DFT results

Crystal & Symmetry & System & Method & Remark & Result \\
\hline
clean Cu(111) surface & - & C atom (in CH3N; bonded to 3 H and N) of the adsorbed product of the step NMe2* → NMe* + CH3* (earlier: NMe2 is adsorbed alone), 1.14 nm⁻² coverage & RPBE ΔSCF on r2SCAN+rVV10 geometries & its lab check passed, but had no case like this; the product may have lower forms & C 1s binding energy (referenced to the Fermi level, calibrated to one measured line) 284.99 eV \\
monoclinic HfO2 & - & Hf vacancy neighboring a S dopant on an O site (V_Hf–S_O), charge -1, spin 1/2, on the O site with 3 Hf at a mean 2.08 Å, about C1 symmetry, nucleus: O with 3 Hf at 2.03 to 2.18 Å, 5.01 Å from the atom with the most spin & HSE06 & this charge is never the stable one & smallest-magnitude principal value of the ¹⁷O hyperfine tensor -0.89 MHz; ¹⁷O A-tensor eigenvalue of intermediate magnitude -0.96 MHz; ¹⁷O A-tensor eigenvalue of largest magnitude -5.66 MHz; core-polarization contribution to the ¹⁷O isotropic hyperfine coupling constant 1.21 MHz \\
SiO2 on the polar faces of 4H-SiC & - & Si atom (bonded to 4 C at 1.86 to 1.89 Å; 2.5 Å from the defect's centre; 1.4 Å into the 4H-SiC from the interface at the C face (000-1) of 4H-SiC) at a C dangling bond (backed by three Si) with added NH2 (charge 0; 0.6 Å into the amorphous SiO2 from the interface at the C face (000-1) of 4H-SiC) in a stack & r2SCAN ΔSCF on HSE06 geometries & atoms' shifts narrowly missed their lab check; one small model of the interface; the frozen core made Si's shifts 12% too large in test molecules & Si 2p chemical shift relative to the same atom in the absence of the defect -0.09 eV \\
zinc-blende GaSb & F-43m & Cr dopant on a Ga site (Cr_Ga), spin state with total moment 3 μB for defect charge 0 and 4 μB for defect charge -1 & HISS & may be a broken-symmetry spin state; a real capture probably passes through an excited state; from an extrapolated curve; such barriers missed their lab check, and real ones can be far lower & ΔE_b for electron capture, q = 0 (classical, from potential energy curves along the configuration coordinate) 2.08 eV; Marcus barrier for electron capture in charge state 0 1.78 eV; ΔE_b for hole capture, q = -1 (classical, from potential energy curves along the configuration coordinate) 0.02 eV; nonradiative hole capture barrier in the Marcus approximation, charge state -1 before capture 0.01 eV \\
sulfur-doped SiGe (F-43m) with a dopant concentration of 3.7×10²⁰ atoms/cm³ (1.56% of the germanium replaced) & - & neutral dopants periodically arranged in the ordered alloy, cell fixed to the undoped r2SCAN one, site point group -43m, spin-orbit interaction omitted & HSE06 on r2SCAN geometries & not checked against measurements; another form is close in energy, and other methods may prefer it; its carriers are neither clearly free nor bound & CB velocity ratio (doped/undoped, corrected for zone folding, at the E_F expected for 1 e⁻ per dopant) 0.95; conduction-band spectral weight after unfolding, at the energy one electron per impurity atom would reach 75 %; proportion of conduction-band wavefunction weight on S sites at E_F assuming one electron per dopant 2.5 %; wavefunction weight of the undoped conduction band on the replaced atom, at the nominal Fermi level for one electron per impurity atom 0.8 % \\
tetragonal Al3 Ti1 & I4/mmm & Ti vacancy neighboring an interstitial C atom (V_Ti–C_i), D0_22 structure & r2SCAN + defect scattering theory & not checked against measurements; probably only metastable against splitting into two defects & orientationally averaged specific residual resistivity (dilute limit) 35.0 μΩ cm per at.%; dρ_0,a/dc (c → 0) 32.1 μΩ cm per at.%; dilute-limit defect resistivity per at.% for current along c 40.7 μΩ cm per at.% \\
CH3CH2OH* → CH3CHOH* + H* on Rh(111) at a MeCp precoverage of 1.9 nm⁻² & - & surface cell area 1.57 nm² & RPBE//rev-vdW-DF2 & not checked against measurements & energy of reaction with all species adsorbed separately 0.28 eV \\
amorphous Si2N2O with 1.7 NH2, 3.4 OH and 3.4 NH per nm² & - & etch step (*NH)(*O)SiF2 + HF(g) + HF(g) → (*NH)SiF3 + *OH + HF(g) (HF breaking the Si-O back bond, with a second HF as the proton's relay; once the site has reacted with 1 HF), at the Si that starts bonded to F at 1.58, F at 1.60, O at 1.62 and N at 1.68 Å, whose 1.62 Å bond breaks, 1.18 nm² cell & rev-vdW-DF2//r2SCAN+rVV10 & r2SCAN+rVV10 missed its lab check on barriers; a higher saddle may lie on the way; a proton is already shared or passed in the adsorbed state; its edge-sharing tetrahedra may be unusually reactive; one patch of a glass that a learned potential made; one site of one small amorphous model; the saddle covers only a later part of the step; the surface is metastable, as it has a lower form & ΔE‡ relative to the adsorbed reactants 1.80 eV \\
amorphous SiO2 on amorphous InGaZnO4 & - & O atom (bonded to 1 Ga at 1.84 Å, 1 Zn at 2.16 Å and 2 In at 2.22 to 2.44 Å; 2.8 Å from the defect's centre; 3.8 Å into the amorphous InGaZnO4 from the interface) at interstitial O (charge -2; 3.6 Å into the amorphous InGaZnO4 from the interface) in a stack & r2SCAN ΔSCF on HSE06 geometries & atoms' shifts narrowly missed their lab check; one small model of the interface; includes a wider rearrangement of the stack & O 1s chemical shift relative to the same atom in the absence of the defect -0.44 eV \\
a-In-Ga-O (cation ratio In:Ga = 1:5) & - & O atom (bonded to 1 In and 2 Ga; 2.91 Å from the defect) (the higher in coupling of 2 such) at an O vacancy (charge +2; the missing O was bonded to 1 In and 2 Ga; nearest metals In at 1.9 Å, Ga at 2.0 Å, Ga at 2.6 Å, Ga at 2.7 Å and In at 3.3 Å) & r2SCAN & such values missed their lab check; a learned potential made the glass; includes a lasting rearrangement of the glass & C_Q(¹⁷O) 5.20 MHz; electric-field-gradient (EFG) asymmetry η 0.45 \\
wurtzite GaN & P63mc & Mn on Ga's site next to Sc on Ga's site, charge 0, spin 2, about Cs symmetry, nucleus: Sc with 4 N at 2.05 to 2.09 Å, part of the defect, 3.17 Å from the atom with the most spin & PBEsol on HSE06 geometries & transition-metal guests' couplings missed their lab check & ⁴⁵Sc isotropic hfc constant 1.25 MHz; b(⁴⁵Sc) (where A_∥ = a + 2b) 0.51 MHz \\
Si2H6(ads) → SiH3SiH2(ads) + H(ads) on TaSi2(10-12) (Si termination, Br precoverage 7.9 nm⁻²) & - & surface cell area 1.53 nm² & r2SCAN+rVV10//rev-vdW-DF2 & not checked against measurements; the surface itself rearranges; it may split as it lands; an adsorbed state may be short-lived; the layer has a lower arrangement that the search missed; may include a further rebuilding of the surface & energy of reaction with all species adsorbed separately 0.51 eV \\